DFT results

When an O vacancy near the interface of amorphous Hf0.5Zr0.5O2 on amorphous SiO2 (2.7 Å into the amorphous Hf0.5Zr0.5O2 from interface 1, at a site bonded to 2 Hf + 1 Zr) is calculated with TASK (remark: one site in one model; shallow levels aren't counted; includes a wider rearrangement of the stack; a lower structure may be missing), the stable charge state at the VBM of amorphous Hf0.5Zr0.5O2 is 2 e and the most stable charge state when EF lies at the CBM of a-Hf0.5Zr0.5O2 is 0.00 e.